When HfCl4 adsorbed on a free monolayer of h-BN (coverage 0.74 per nm², intact) is calculated with CCSD(T)-corrected RPA+rSE//r2SCAN+rVV10 (remark: not checked against measurements), the E_ad (negative values indicate attraction to the surface) is -0.39 eV.
When atomic Cl adsorbed on fluorinated α-Al2O3(0001), with 15.3 bridging F per nm² (coverage 0.73 per nm²) is calculated with RPBE-D3//r2SCAN+rVV10 (remark: not checked against measurements), the E_ad (negative values indicate attraction to the surface) is -0.12 eV and the adsorption energy E_ads, with ½ E(Cl2) as the adsorbate reference is 1.17 eV.
When amorphous HfO2 with 6.7 F per nm², with adsorbed SiCl4 (coverage 0.84 per nm², intact) is calculated with RPBE-D3//r2SCAN+rVV10 (remark: not checked against measurements; one small patch, and a learned potential made the glass; the surface is metastable, as it has a lower form; at best metastable, as a reacted form is lower in r2SCAN+rVV10), the E_ad (negative values indicate attraction to the surface) is -0.64 eV.
We ran RPBE-D3//r2SCAN+rVV10 on SiHMe3 adsorbed on bare Ge(100), with buckled dimers (p(2×2)) (coverage 0.78 per nm², intact) (remark: the same calculation in r2SCAN+rVV10 missed its lab check) and found that its E_ad (negative values indicate attraction to the surface) is -0.53 eV.